Computed values

## oxygen vacancy with incorporated hydrogen near the interface between amorphous Al2O3 and the amorphous SiO2 beneath it, z = 0.5 Å into amorphous SiO2, with z = 0 at interface 1
TASK results
remark: one site in one model; shallow levels aren't counted; the passivant doesn't stay bonded at the defect; includes a wider rearrangement of the stack; its depth differs with its charge
stable charge with the Fermi level at the VBM of amorphous Al2O3: 3 e
stable charge with the Fermi level at the CBM of amorphous Al2O3: -1 e